compound, space group, system, theory, result
(001)-oriented ordered inverse spinel O₄TiZn₂ surface, -, -, r2SCAN, valence band maximum below the vacuum level 6.18 eV
MgO₆W₂, P4₂/mnm, "temperature: 300, grain: 50", "Boltzmann equation in PET-MAD, on a structure that the potential relaxed and DFT didn't", "directionally averaged lattice contribution to the thermal conductivity at 300 K (MLFF + BTE) 9.85 W/mK; κL along the highest-κL direction (BTE, MLIP, 300 K) 10.41 W/mK; lattice thermal conductivity along the least conductive direction at 300 K (BTE, machine-learned potential) 8.75 W/mK; ratio of maximum to minimum directional lattice thermal conductivity at 300 K from the Boltzmann transport equation with a machine learning interatomic potential 1.19; average isotopically pure lattice thermal conductivity at 300 K (BTE, machine-learning potential) 9.90 W/mK; MLIP-predicted mean relative line width of the phonon modes at 300 K from the Peierls-Boltzmann equation 2.22 %"
(110)-oriented HfN₄Zr₂ surface, Imma, -, r2SCAN, valence band maximum below the vacuum level 4.66 eV
Zr2AlC MAX phase, P63/mmc, -, r2SCAN, net magnetization 0.00 Bohr magnetons per atom